H4FeO2Br2 (C2/m), spins up-down-up-down / WC / maximum atom-resolved spin moment: 3.235 μ_B / relative energy ΔE (FM start = 0): 2.354 meV per Fe atom
trigonal MnTiHfPb<sub>3</sub>O<sub>9</sub> (P3m1, No. 156) / LDA / maximum atom-resolved spin moment: 2.570 μ_B